LDA (VWN) run on PbGe (I-4m2) finished: near-Fermi-level density of states (DOS, window half-width ≈ 0.2 eV) = 0.506 states/eV per atom, ⟨vF⟩ = 11.72 10⁵ m/s
PBE run on CaIn₂Si₂ (P4mm), +2% biaxial strain parallel to (001) (remark: doubtful) finished: near-Fermi-level density of states (DOS, window half-width ≈ 0.2 eV) = 0.186 states/eV per atom
LDA run on Au₂CdLiPt₄ (Pmmm), biaxially strained by +2.4% in the (001) plane, cell otherwise fixed finished: near-Fermi-level density of states (DOS, window half-width ≈ 0.2 eV) = 0.529 states/eV per atom, strain energy = 21.77 meV/atom, mean biaxial stress (tension positive) = 9.038 GPa
LDA run on ordered Sn₀.₅Ge₀.₅Se₂ (P2/m), ε_[001] = +2%, uniaxial (remark: doubtful) finished: near-Fermi-level density of states (DOS, window half-width ≈ 0.2 eV) = 0.186 states/eV per atom
LAK run on PtRhW₆ (P4/mmm), -2% biaxial strain parallel to (001) finished: near-Fermi-level density of states (DOS, window half-width ≈ 0.2 eV) = 0.784 states/eV per atom
PBE run on ClCuMgP (I4̄m2) finished: near-Fermi-level density of states (DOS, window half-width ≈ 0.2 eV) = 0.456 states/eV per atom
LDA run on Cu₂FN (P4̄m2), ε_[110] = +3.6%, uniaxial finished: near-Fermi-level density of states (DOS, window half-width ≈ 0.2 eV) = 0.331 states/eV per atom, ⟨vF⟩ = 3.480 10⁵ m/s
PBEsol run on Ge₄S₅SeTe₂, free-standing 2D crystal finished: near-Fermi-level density of states (DOS, window half-width ≈ 0.2 eV) = 0.283 states/eV per atom